First-principles data

crystal & space group & case & method & remark & result \\
\hline
anatase TiO$_{2}$(001) hydroxylated to 4.7 terminal OH groups/nm² & - & surface O atom (bonded to Ti, and to Si of the adsorbate; accepting an H bond from O; 0.1 Å above the adsorbate-free surface's top heavy atom) beside the adsorbed product of the step O-H* + SiH2(NEt2)2 → O-SiH2(NEt2)* + HNEt2, adsorbed at a surface density of 0.78 × 10¹⁴ per cm² & r2SCAN on r2SCAN+rVV10 geometries & the real surface's full reconstruction is left out; the product may have lower forms & Bader atomic charge q(O) in the electronic ground state -1.38 e; final-state partial charge on O from Bader analysis, including the charge of the core hole -0.85 e \\
the aqueous cleavage of the Si-O bond of SiF3-OSiH3 (a cluster model of SiO2) by acid hydrolysis with H3O⁺ & - & 2 further explicit waters, etchant at 1 mol/L, associative path & PBE0-D3(BJ)/SMD//B3LYP-D4 & this method missed its lab check; in ωB97M-V/SMD it lies below a neighboring minimum, so is no barrier from that side; probably too high, as the hydronium must stay beside the bond & relative Gibbs energy of TS3 (Si-O scission, 25 °C, separated reactants = 0) 66.2 kJ/mol \\
amorphous indium gallium oxide with an atomic In:Ga ratio of 1:2 & - & O atom (bonded to 2 In and 1 Ga at 1.87 to 2.15 Å), sample 8, generated by quenching, no defect introduced & r2SCAN meta-GGA & such values missed their lab check; a learned potential made the glass & electric quadrupole coupling constant C_Q of the O-17 nucleus 5.00 MHz; EFG asymmetry parameter η 0.55 \\
amorphous indium zinc oxide with an atomic In:Zn ratio of 5:1 & - & O atom (neighbours In at 2.14 Å (which has 6 O), In at 2.19 Å (6 O), In at 2.21 Å (6 O), In at 2.24 Å (4 O); 2.81 Å from the defect) at an O vacancy with one H 2.5 Å away (charge 0; as H on metal; the missing O was bonded to 3 In and 1 Zn; the metals nearest to the vacant site are In at 2.0 Å, In at 2.4 Å, In at 2.5 Å, In at 2.5 Å and Zn at 3.7 Å) & HSE06 on r2SCAN geometries & not checked against measurements; a learned potential made the glass; it may ionize in a larger cell; this form is never the stable one in HSE06 & isotropic hyperfine interaction constant of the ¹⁷O nucleus -68.1 MHz; ¹⁷O hyperfine principal value (smallest in magnitude) -57.2 MHz; ¹⁷O HFC tensor principal value of intermediate magnitude -57.6 MHz; principal value of A(¹⁷O) with the largest magnitude -89.6 MHz \\
Mo(CO)6 adsorbed on bare Si0.5Ge0.5(100), with buckled dimers (p(2×2)) & - & coverage 0.82 per nm², intact & RPBE-D3//r2SCAN+rVV10 & the same calculation in r2SCAN+rVV10 missed its lab check; one random arrangement of the alloy; at best metastable, as a reacted form is lower in r2SCAN+rVV10 & adsorption energy E$_{ads}$ (negative = exothermic) -0.46 eV \\
beta-Si3N4 & P63/m & Cd on Si's site, charge 0, spin 1, about Cs symmetry, nucleus: Si with 4 N at 1.71 to 1.73 Å, 1.73 Å from the atom with the most spin, mean of 3 alike & PBEsol on HSE06 geometries & the isotropic part lacks core polarization & Si-29 contact hyperfine constant 8.39 MHz; A$_{dip}$(²⁹Si) (A∥ = A$_{iso}$ + 2A_dip) 0.14 MHz \\
homogeneous gas-phase protolytic reaction between ZrCl$_{4}$ and HBr producing ZrBrCl$_{3}$ and HCl & - & - & ωB97X-D3(BJ) & - & S(products) − S(reactants) at 298 K and 1 bar 8.7 J/(mol K); change in zero-point energy on reaction 0.8 kJ/mol \\
rhombohedral Bi2Se3 & R-3m & Ge on Se's site, on the 6c site with 3 Bi neighbours at a mean 2.85 Å & r2SCAN+rVV10 with HSE06 band edges & this method missed its lab check on levels & no-phonon line energy for hole trapping by the defect in charge state +3 0.44 eV; Franck-Condon shift d$_{FC}$ for capture of a hole by a center of charge +3 0.28 eV \\
hexagonal gallium nitride & - & pair made of a substitutional As impurity at the N site and a substitutional Mn impurity at the Ga site, charge +2, spin 1, about C3v symmetry, nucleus: Ga with 4 N at 1.94 to 1.98 Å, 4.75 Å from the atom with the most spin & HSE06 hybrid DFT & the isotropic part lacks core polarization & ⁶⁹Ga isotropic hyperfine coupling 2.62 MHz; Ga-69 dipolar hyperfine constant A$_{dip}$ (A∥ = A$_{iso}$ + 2A_dip) 0.53 MHz \\
amorphous gallium zinc oxide with an atomic Ga:Zn ratio of 5:1 & - & Zn atom (with a share of the trapped electrons; neighbours O at 1.93, 2.03 and 2.07 Å; nearest metal Ga at 2.48 Å; 1.55 Å from the defect) at an O vacancy holding one H (charge -1; as H on metal; the missing O was bonded to 2 Ga and 2 Zn; nearest metals Zn at 1.6 Å, Ga at 1.8 Å, Ga at 2.1 Å, Zn at 2.2 Å and Ga at 3.2 Å) & r2SCAN meta-GGA & a learned potential made the glass; metals trap two of the electrons & s-electron gain inside the atomic sphere vs. the same atom with no defect 0.07 \\
amorphous Si$_{2}$N$_{2}$O surface with 1.7 NH$_{2}$/nm², 3.4 OH/nm² and 3.4 NH/nm² & - & etch step (*N)(*O)2Si(NH2) + HF(g) + HF(g) → (*N)(*O)SiF(NH2) + *OH + HF(g) (HF breaking the Si-O back bond, with a second HF as the proton's relay), Si site, starting coordination 2 O (1.63, 1.64 Å) + 2 N (1.71, 1.72 Å), rupture of the 1.63 Å bond, lateral cell area 1.18 nm² & r2SCAN+rVV10 & one patch of a glass that a learned potential made; one site of one small amorphous model; the surface is metastable, as it has a lower form & E$_{HOMO}$ (slab, before reaction, vs. vacuum) -5.58 eV; E$_{LUMO}$ (slab, before reaction, vs. vacuum) -1.15 eV \\
surface-fluorinated ($\bar{1}$11)-oriented monoclinic HfO$_{2}$ (fluorine areal density 18.3 nm⁻²) & - & C atom (bonded to 2 H, C and S) of intact adsorbed BuSH, adsorbed at a surface density of 0.76 × 10¹⁴ per cm² & r2SCAN ΔSCF on r2SCAN+rVV10 geometries & its lab check passed, but had no case like this; the surface is metastable, as it has a lower form; a bond of the surface opens & C 1s BE (vs. E$_{vac}$ of the adsorbate-free surface, one-point calibration to experiment) 291.26 eV \\
Co(acac)3 adsorbed on Si-terminated CoSi2(111) precovered with 6.1 H per nm² & - & 1.49 nm² cell, acac: acetylacetonate & rev-vdW-DF2 & - & nearest surface Si distance from adsorbate C 2.00 Å; nearest surface Co distance from adsorbate C 2.09 Å; nearest surface Si distance from adsorbate O 1.76 Å; maximum C–C bond distance in the adsorbate 1.53 Å; maximum Co-O bond length within the adsorbate 1.99 Å; maximum C-O bond length within the adsorbate 1.48 Å \\
the aqueous cleavage of the Ge-Si bond of Ge(SiH3)2(OH)-SiH3 (a cluster model of SiGe) by NH2O⁻ & - & 3 further explicit waters, etchant at 1 mol/L, associative path & LC-ωPBE-D3(BJ)/SMD//B3LYP-D4 & this method missed its lab check; no saddle was found, so a constrained structure stands in for it & G$_{rel}$(TS2) at 25 °C (Ge–Si bond rupture, isolated reactants = 0) 103.7 kJ/mol \\
a-SiO$_{2}$ with 1.4 free OH/nm² & - & one impact of a neutral 5 eV O atom, impacting along the normal, with in-plane distances of 0.34 Å from O (0.6 Å below the surface top) and 1.46 Å from Si (1.2 Å below the surface top), at 0 K & r2SCAN molecular dynamics & not checked against measurements; one trajectory, not a mean; a learned potential made the glass & relaxed depth of the O that stays below the host's highest atom, negative above it 0.2 Å; number of the slab's original bonds that stay broken between surviving atoms after relaxing 1; number of new bonds in the slab between the atoms that remain, after relaxing 0.00 \\
CH$_{2}$CHCH$_{2}$/PtSi(011) (b < a < c setting, Si-terminated) with 15.8 Si/nm² preadsorbed & - & 1.58 nm² surface supercell & RPBE//rev-vdW-DF2 & the same calculation in rev-vdW-DF2 missed its lab check on clean surfaces; the surface itself rearranges; the search may have missed a lower arrangement of the layer & E$_{f}$ (vs. CH$_{4}$(g), H$_{2}$(g)) 2.89 eV; adsorption energy difference from the bare surface (positive if weaker) 0.21 eV \\
a-InGaZnO (In:Ga:Zn = 2:1:3) & - & O atom (neighbours Ga at 1.90 Å (which has 4 O), Zn at 2.00 Å (4 O), Zn at 2.08 Å (4 O), In at 2.45 Å (6 O), Zn at 2.50 Å (5 O)), quenched structure 4, no defects, broadening of 1 eV, energy axis shifted so the ZnO peak matches experiment & LAK with a full core hole on r2SCAN geometries & not checked against measurements; a learned potential made the glass & oxygen K-edge photoabsorption cross section at peak 1 of 2 1.41 Mb; cross section at the 2nd of 2 maxima in the O K-edge NEXAFS 0.87 Mb \\
ordered Hf$_{0.5}$Zr$_{0.5}$O$_{2}$ & Pc, monoclinic & pair made of a substitutional Ga impurity at the Hf site and a substitutional W impurity at the Hf site, polar orthorhombic phase, Hf and Zr in alternate (001) planes, charge 0, spin 1/2, about C1 symmetry, nucleus: Zr with 7 O at 2.06 to 2.27 Å, 3.39 Å from the atom with the most spin & PBEsol on HSE06 geometries & hardly checked against measurements for such a metal; the isotropic part is numerically unsure by about 3 MHz; the isotropic part lacks core polarization & a$_{iso}$(⁹¹Zr) -9.96 MHz \\
gaseous W(CO)4(NCMe) & - & name: (acetonitrile)tetracarbonyltungsten & binary-encounter-Bethe (BEB) theory on G0W0 levels//ωB97X-D3(BJ) & not checked against measurements & total electron ionization (EI) cross-section maximum 24.6 Å²; electron impact energy at maximum σ$_{ion}$ 82 eV \\
otherwise H-terminated Si(111) & - & band of the rock of SiH2 bonded to Cl and Si (mixed with the motion of the slab's own bonds; one mode per cell) at the reacting site after the step SiH2Cl2(g) → SiH2Cl* + Cl* (at two neighbouring top atoms (bare Si and bare Si)), 1.2 nm² supercell & r2SCAN+rVV10 & the product may have lower forms & relative weight of the specified vibration in the band 69 % \\
V_O defect in amorphous In-Nb oxide, In/Nb = 5/1 & - & averaged over sites & DD-PBE0 & a learned potential made the glass; not checked against measurements; single trapped electrons weren't searched, and may be lower in hybrids; some of its traps are shallow in r2SCAN, and may ionise in a larger cell; at some sites another trap is over 1 eV lower & transition level ε(+2/0) measured down from the CBM 0.02 eV; CTL (+2/0) depth from the CBM, including any downhill hop at each charge -0.02 eV \\
cubic indium oxide & - & substitutional Te impurity at the O site, M$_{tot}$ = 0 μ_B at q = +6, M$_{tot}$ = 1 μ_B at q = +5, metastable state at q = +6 & HISS & it has rearranged away from the named sites; a lower state was found; one charge is never the lowest (negative U); an unsure charge correction; one vibration describes it poorly; from an extrapolated curve; such values missed their lab check & mean number of phonons emitted (Huang–Rhys factor) on relaxing in charge state +5 from the charge +6 geometry 85 \\
amorphous gallium zinc oxide with an atomic Ga:Zn ratio of 1:2 & - & Zn atom (bonded to 4 O at 1.94 to 2.02 Å), sample 3, generated by quenching, no defect introduced & HSE06 on r2SCAN geometries & such values missed their lab check; a learned potential made the glass; the sign means little, as η is near 1 & ⁶⁷Zn quadrupolar coupling constant C_Q -20.3 MHz \\
a-InGaZnO (In:Ga:Zn = 1:3:2) & - & O atom (of a hydroxyl; neighbours Ga at 1.88 Å (which has 4 O), In at 2.14 Å (5 O); H at 1.007 Å; 1.01 Å from the defect) at interstitial H (charge +1; as a hydroxyl; nearest metals Ga at 2.4 Å, In at 2.7 Å, In at 2.7 Å, Ga at 3.0 Å and Zn at 3.3 Å), 1 eV broadening applied, energy calibrant: measured ZnO peak & r2SCAN with a full core hole & not checked against measurements; a learned potential made the glass & oxygen K-edge photoabsorption cross section at peak 1 of 3 0.69 Mb; cross section at the 2nd of 3 maxima in the O K-edge NEXAFS 0.97 Mb; O K-edge XAS peak height (absolute cross section, 3rd of 3 peaks) 1.54 Mb \\
amorphous InGaZnO4 (cooled at 3 K/ps) & - & O atom (neighbours Ga at 1.77 Å (which has 3 O), Ga at 1.83 Å (4 O), Zn at 2.08 Å (5 O); 3.12 Å from the defect) at an O vacancy (charge +2; the missing O was bonded to 1 In, 1 Ga and 1 Zn; nearest metals In at 2.1 Å, Ga at 2.4 Å, Zn at 2.7 Å, Ga at 3.6 Å and Ga at 3.7 Å) & r2SCAN meta-GGA & such values missed their lab check; a learned potential made the glass; includes a lasting rearrangement of the glass & electric quadrupole coupling constant C_Q of the O-17 nucleus 5.97 MHz; EFG asymmetry parameter η 0.62 \\
gaseous MeCH=NH & - & name: ethanimine & G0W0@ωB97X-D3(BJ)//ωB97X-D3(BJ) & - & IE of occupied level 1, numbered from the top with degenerate levels merged 10.4 eV; IE of occupied level 2, numbered from the top with degenerate levels merged 11.7 eV; IE of occupied level 3, numbered from the top with degenerate levels merged 14.2 eV; IE of occupied level 4, numbered from the top with degenerate levels merged 14.3 eV; IE of occupied level 5, numbered from the top with degenerate levels merged 15.1 eV; IE of occupied level 6, numbered from the top with degenerate levels merged 17.6 eV \\
amorphous SiOₓ with x = 1.5 (modelled as Si44O66) & - & reaction Si-Si + H2 → Si-H + H-Si of one molecule with one Si-Si bond, at one 2.41 Å bond picked as typical, with the attacked Si bonded to 4 Si, and the leaving Si to 2 O and 2 Si at angles of 102°, 110° and 118° to the bond & rev-vdW-DF2 on r2SCAN+rVV10 geometries & not checked against measurements; the glass is a bond-switching model & ΔE(free molecule + empty glass → pre-reaction complex) -0.16 eV \\
monoclinic zirconia & P2$_{1}$/c, monoclinic & pair made of a substitutional C impurity at the O site and a substitutional Nb impurity at the Zr site, charge 0, spin 1/2, on the O site with 4 Zr at a mean 2.21 Å, about C1 symmetry, nucleus: Zr with 6 O at 2.04 to 2.32 Å and 1 C at 2.27 Å, 2.27 Å from the atom with the most spin & HSE06 hybrid DFT & not checked against measurements; this charge is never the stable one & quadrupole interaction constant eQV_zz/h for zirconium-91 -26.8 MHz; EFG asymmetry parameter η 0.13 \\
3R-molybdenum disulfide & - & substitutional Er impurity at the Mo site & r2SCAN+rVV10 with HSE06 band edges & a charge may not be stable; this method missed its lab check & lowest thermodynamically stable charge state -3 e \\
hexagonal zirconium diboride (ZrB$_{2}$) & P6/mmm, hexagonal & substitutional Sb impurity at the Zr site, rich limits from the elemental reference phases or the onset of spontaneous vacancy formation, neglecting secondary compound phases & optB86b-vdW on r2SCAN geometries & not checked against measurements; may not be converged with the cell's size & solution energy of Sb under Zr-rich conditions, relative to bulk Sb 7.40 eV; solution energy of Sb under B-rich conditions, relative to bulk Sb 4.24 eV \\
•GeO_3 dangling-bond defect in the near-interface region of a nitrided GeO$_{2}$/Ge(001) stack & - & 5.1 Å into the amorphous GeO2 from interface 1, total charge 0, reaction: Ge• + H2O → Ge-OH + H & LC-ωPBE & one path at one site in one model; the released atom ends up bonded, not free; an end point may not be fully relaxed; not checked against measurements & ΔE$_{IS}$ vs. DB⁰ + H$_{2}$O(g) -0.11 eV \\
single zirconium adatom at the B-type step edge, with its triangular microfacet, on copper (111) & - & - & DFT (PBEsol) & the same calculation in r2SCAN+rVV10 missed its lab check on metal adatoms; the adatom is metastable, as it's lower once it enters or rearranges the surface & adatom binding energy at the foot of the step, relative to the free atom (negative if bound) -6.122 eV \\